First-principles data

In the lab, LiAlO2 (R-3m) shows a density of 3.401 g/cm³ (α). At the HSE06 level, α-LiAlO2 (space group R-3m) shows a calculated smallest direct gap of 8.57 eV, a volumetric mass density of 3.43 g/cm³ and a formation energy ΔE_cp relative to the most competing phases of -82 meV atom⁻¹.